Computed values

According to r2SCAN ΔSCF, an In atom (neighbours O at 2.08, 2.12, 2.15, 2.22 and 2.31 Å; H at 1.91 Å; nearest metal Zn at 3.12 Å; 1.91 Å from the defect) at an O vacancy holding two H (charge +2; as one H on metal and a hydroxyl; the missing O was bonded to 4 In; nearest metals In at 2.3 Å, In at 2.3 Å, In at 2.3 Å, In at 2.6 Å and Ga at 3.6 Å) in low-density non-crystalline InGaZnO4 (mass density 5.53 g/cm³) (remark: not checked against measurements; a learned potential made the glass; without the cell's charged background, about 0.2 eV higher per unit of positive charge) has a core-level In 3d binding-energy shift (relative to its element's mean in the defect-free film) of 0.23 eV. At the r2SCAN ΔSCF level, an In atom (neighbours O at 2.05, 2.13, 2.19 and 2.20 Å; H at 1.88 Å; nearest metal In at 3.32 Å; 1.88 Å from the defect) at an O vacancy holding one H (charge +1; as H on metal; the missing O was bonded to 3 In; nearest metals In at 2.2 Å, In at 2.2 Å, In at 2.3 Å, In at 3.8 Å and In at 3.8 Å) in a-In2O3 (remark: not checked against measurements; a learned potential made the glass; without the cell's charged background, about 0.2 eV higher per unit of positive charge) shows a core-level In 3d binding-energy shift (relative to its element's mean in the defect-free film) of 0.32 eV. At the LAK ΔSCF on r2SCAN geometries level, an In atom (neighbours O at 2.03, 2.05, 2.13, 2.42, 2.47 and 2.49 Å; nearest metal Zn at 3.19 Å) in amorphous multicomponent oxide with In, Ga and Zn cations in a mole ratio of 1:3:6 (defect-free quenched configuration #4) (remark: not checked against measurements; a learned potential made the glass) shows a core-level In 3d binding-energy shift (relative to its element's mean in the defect-free film) of 0.23 eV. At the LAK ΔSCF on r2SCAN geometries level, an In atom (with a share of the trapped electrons; neighbours O at 2.11, 2.15 and 2.17 Å; nearest metal In at 2.71 Å; 2.01 Å from the defect) at an O vacancy holding one H (charge -1; as H on metal; the missing O was bonded to 2 In and 1 Ga; nearest metals In at 2.0 Å, In at 2.0 Å, In at 3.4 Å, In at 3.4 Å and In at 3.5 Å) in amorphous ternary oxide containing indium and gallium in a mole ratio of 3 to 1 (remark: not checked against measurements; a learned potential made the glass; metals trap two of the electrons, and in HSE06 such forms are almost never as stable as charge +1; without the cell's charged background, about 0.2 eV higher per unit of positive charge) shows a core-level In 3d binding-energy shift (relative to its element's mean in the defect-free film) of -0.15 eV. According to LAK ΔSCF on r2SCAN geometries, an In atom (neighbours O at 2.03, 2.03, 2.14, 2.23 and 2.23 Å; nearest metal Ga at 3.05 Å; 2.49 Å from the defect) at an O vacancy (charge +2; the missing O was bonded to 2 In and 2 Zn; nearest metals Zn at 2.2 Å, In at 2.4 Å, In at 2.5 Å, Zn at 2.7 Å and Ga at 3.4 Å) in amorphous In-Ga-Zn oxide (In:Ga:Zn = 3:1:1) (remark: not checked against measurements; a learned potential made the glass; without the cell's charged background, about 0.2 eV higher per unit of positive charge) has a core-level In 3d binding-energy shift (relative to its element's mean in the defect-free film) of 0.34 eV. According to LAK ΔSCF on r2SCAN geometries, an In atom (with a share of the trapped electrons; neighbours O at 2.11, 2.18, 2.35, 2.42 and 2.43 Å; nearest metal Ga at 2.90 Å; 1.76 Å from the defect) at an O vacancy (charge 0; the missing O was bonded to 2 In and 1 Ga; nearest metals Ga at 1.6 Å, In at 1.8 Å, In at 1.9 Å, In at 3.1 Å and Ga at 3.3 Å) in amorphous multicomponent oxide with In, Ga and Zn cations in a mole ratio of 4:2:3 (remark: not checked against measurements; a learned potential made the glass) has a core-level In 3d binding-energy shift (relative to its element's mean in the defect-free film) of -0.05 eV. According to r2SCAN ΔSCF, a metal with a share of the trapped electrons at an O vacancy holding one H (charge -1; with two electrons trapped on metals) in amorphous multicomponent oxide with In, Ga and Zn cations in a mole ratio of 5:1:6 (remark: not checked against measurements; a learned potential made the glass; without the cell's charged background, about 0.2 eV higher per unit of positive charge; most sites may ionize in a larger cell; some sites aren't minima in HSE06; some sites include a lasting rearrangement of the glass; most sites are probably less stable than at charge +1) has a core-level In 3d binding-energy shift (relative to its element's mean in the defect-free film, mean over 14 sites where that is In) of -0.35 eV, a core-level In 3d binding-energy shift (relative to its element's mean in the defect-free film, lowest of 14 sites where that is In) of -0.71 eV, a core-level In 3d binding-energy shift (relative to its element's mean in the defect-free film, highest of 14 sites where that is In) of -0.05 eV, a core-level In 3d binding-energy shift (relative to its element's mean in the defect-free film, mean over the 4 sites where it's bonded to 3 O) of -0.27 eV, a core-level In 3d binding-energy shift (relative to its element's mean in the defect-free film, mean over the 4 sites where it's bonded to 3 O and 1 H) of -0.36 eV and a core-level In 3d binding-energy shift (relative to its element's mean in the defect-free film, mean over the 5 sites where it's bonded to 4 O) of -0.36 eV. At the HSE06 ΔSCF on r2SCAN geometries level, an In atom (neighbours O at 2.04, 2.13, 2.19 and 2.38 Å; H at 1.73 Å; nearest metal Zn at 3.15 Å; 1.73 Å from the defect) at interstitial H (charge -1; as H on metal; nearest metals In at 1.7 Å, In at 2.2 Å, Zn at 2.3 Å, Zn at 3.4 Å and In at 3.5 Å) in amorphous multicomponent oxide with In, Ga and Zn cations in a mole ratio of 10:1:1 (remark: not checked against measurements; a learned potential made the glass; usually not the lowest form at this charge; includes a lasting rearrangement of the glass; without the cell's charged background, about 0.2 eV higher per unit of positive charge) shows a core-level In 3d binding-energy shift (relative to its element's mean in the defect-free film) of 0.21 eV. According to LAK ΔSCF on r2SCAN geometries, the metal atom (of those within 4 Å) whose 1s level changes most at an O vacancy (charge +2) in amorphous multicomponent oxide with In, Ga and Zn cations in a mole ratio of 1:1:2 (remark: not checked against measurements; a learned potential made the glass; without the cell's charged background, about 0.2 eV higher per unit of positive charge; most sites include a lasting rearrangement of the glass) has a core-level In 3d binding-energy shift (relative to its element's mean in the defect-free film, mean over 6 sites where that is In) of 0.12 eV, a core-level In 3d binding-energy shift (relative to its element's mean in the defect-free film, lowest of 6 sites where that is In) of -0.49 eV and a core-level In 3d binding-energy shift (relative to its element's mean in the defect-free film, highest of 6 sites where that is In) of 0.43 eV. At the HSE06 ΔSCF on r2SCAN geometries level, an In atom (with a share of the trapped electrons; neighbours O at 2.10, 2.13 and 2.27 Å; nearest metal In at 2.98 Å; 2.0 Å from the defect) at an O vacancy holding one H (charge -1; as H on metal; the missing O was bonded to 4 In; nearest metals In at 1.9 Å, In at 2.0 Å, In at 2.3 Å, In at 2.3 Å and Ga at 3.5 Å) in amorphous multicomponent oxide with In, Ga and Zn cations in a mole ratio of 3:1:2 (remark: not checked against measurements; a learned potential made the glass; metals trap two of the electrons, and in HSE06 such forms are almost never as stable as charge +1; without the cell's charged background, about 0.2 eV higher per unit of positive charge) shows a core-level In 3d binding-energy shift (relative to its element's mean in the defect-free film) of -0.20 eV. According to HSE06 ΔSCF on r2SCAN geometries, an In atom (neighbours O at 2.12, 2.16, 2.19 and 2.32 Å; H at 1.82 Å; nearest metal Zn at 3.06 Å; 1.82 Å from the defect) at an O vacancy holding one H (charge +1; as H on metal; the missing O was bonded to 3 In; nearest metals In at 2.1 Å, In at 2.2 Å, In at 2.9 Å, In at 3.5 Å and Zn at 3.6 Å) in amorphous ternary oxide containing indium and zinc in a mole ratio of 1 to 5 (remark: not checked against measurements; a learned potential made the glass; without the cell's charged background, about 0.2 eV higher per unit of positive charge) has a core-level In 3d binding-energy shift (relative to its element's mean in the defect-free film) of 0.31 eV. At the LAK ΔSCF on r2SCAN geometries level, an In atom (with a share of the trapped electrons; neighbours O at 2.20, 2.21, 2.23 and 2.23 Å; nearest metal In at 2.99 Å; 1.8 Å from the defect) at an O vacancy (charge 0; the missing O was bonded to 4 In; nearest metals In at 1.8 Å, In at 2.2 Å, In at 2.3 Å, In at 2.5 Å and In at 3.7 Å) in amorphous In-Ga-Zn oxide (In:Ga:Zn = 5:1:3) (remark: not checked against measurements; a learned potential made the glass) shows a core-level In 3d binding-energy shift (relative to its element's mean in the defect-free film) of -0.48 eV. According to HSE06 ΔSCF on r2SCAN geometries, an In atom (neighbours O at 2.10, 2.14, 2.18, 2.30 and 2.50 Å; H at 1.83 Å; nearest metal In at 3.17 Å; 1.83 Å from the defect) at an O vacancy holding two H (charge +2; as one H on metal and a hydroxyl; the missing O was bonded to 4 In; nearest metals In at 2.1 Å, In at 2.2 Å, In at 2.7 Å, In at 3.1 Å and In at 3.5 Å) in amorphous ternary oxide containing indium and zinc in a mole ratio of 2 to 1 (remark: not checked against measurements; a learned potential made the glass; without the cell's charged background, about 0.2 eV higher per unit of positive charge) has a core-level In 3d binding-energy shift (relative to its element's mean in the defect-free film) of 0.02 eV. At the LAK ΔSCF on r2SCAN geometries level, an In atom (with a share of the trapped electrons; neighbours O at 2.07, 2.18, 2.27 and 2.62 Å; nearest metal In at 2.78 Å; 2.53 Å from the defect) at interstitial H (charge -1; as a hydroxyl; nearest metals Ga at 2.4 Å, In at 2.5 Å, Ga at 2.6 Å, In at 2.6 Å and In at 2.7 Å) in amorphous ternary oxide containing indium and gallium in a mole ratio of 2 to 1 (remark: not checked against measurements; a learned potential made the glass; metals trap two of the electrons, and in HSE06 such forms are almost never as stable as charge +1; without the cell's charged background, about 0.2 eV higher per unit of positive charge) shows a core-level In 3d binding-energy shift (relative to its element's mean in the defect-free film) of -0.36 eV. At the r2SCAN ΔSCF level, an In atom (with a share of the trapped electrons; neighbours O at 2.12, 2.18, 2.20 and 2.33 Å; nearest metal In at 2.98 Å; 1.92 Å from the defect) at an O vacancy (charge 0; the missing O was bonded to 4 In; nearest metals In at 1.7 Å, In at 1.9 Å, In at 2.4 Å, In at 2.7 Å and In at 3.6 Å) in amorphous multicomponent oxide with In, Ga and Zn cations in a mole ratio of 2:1:1 (remark: not checked against measurements; a learned potential made the glass) shows a core-level In 3d binding-energy shift (relative to its element's mean in the defect-free film) of 0.01 eV.